DFT results

r2SCAN on HSE06 geometries predicts that the Ta_Ga defect in zinc-blende gallium monoarsenide in F-43m (charge 0, spin 1, about Td symmetry, nucleus: As with 3 Ga at 2.46 Å and 1 Ta at 2.52 Å, 2.52 Å from the atom with the most spin, mean of 4 alike) has a CQ(⁷⁵As) of -88.7 MHz and a N↑ − N↓ in the atom's Voronoi cell of 0.021 electrons.